Computed values

Calculations on Mn6CuAlC2 (P4/mmm) with PET-OMat-S (machine-learned potential) yield a K_0 of 131 GPa.
With r2SCAN+rVV10, we obtain for ReNCl4 (I4) (uniaxial strain ∥ [001]: +1.6%) a ΔE vs. the undeformed cell of 0.837 meV per atom and an applied uniaxial stress (σ > 0 for tension) of 0.785 GPa.
Calculations on Sb4STe5 (Pm) (under uniaxial strain of +3% in the [001] direction, other dimensions fixed) with PBE+D3(BJ) yield a calculated band-gap energy of 0.30 eV.
With PET-MAD-S 1.6 (machine-learned potential), we obtain for InAl2N3 (Cmc2_1) an atomic volume of 11.9 Å³ per atom.
With MACE-MPA-0 (machine-learned potential), we obtain for Pt3PdSi4 (Pm) a K_0 of 179 GPa.
With DFT (PBE), we obtain for MgZnO2 (R3m) (uniaxial strain ∥ [11-20]: +2.4%) (remark: without LO-TO splitting) an ω_max(Γ) of 524 cm⁻¹.
With r2SCAN+D3(BJ), we obtain for GaB5N5P (Cm) (remark: doubtful: it includes the strain energy of another functional's geometry) a heat of formation of -0.99 eV atom⁻¹.
With DFT (PBEsol), we obtain for HfZr2O6 (I4/mmm) (pressurized to 12 GPa) an atomic volume of 10.3 Å³ per atom.